Task: estimate the r²SCAN+rVV10 result for a surface Mo atom (bonded to 10 Mo, and to As of the adsorbate; level with the adsorbate-free surface's top heavy atom; one of 2 alike) beside reacted AsH3 (split into As (on Mo) and 3 × H (on Mo)) on Mo(110) (clean surface) (coverage 0.89 × 10¹⁴ cm⁻²) (remark: other products may be lower).
Answer: smallest bond length d(Mo–Mo) 2.66 Å, maximum Mo–Mo bond length 3.28 Å and substrate–adsorbate bond distance d(Mo–As) 2.49 Å